formula, space group, theory, magnitude of the conduction-band-edge exchange splitting [eV]
BiCrF6, R-3, GW (G₀W₀@r²SCAN), 0.65
InCrF6, R-3, GW (G₀W₀@r²SCAN), 0.42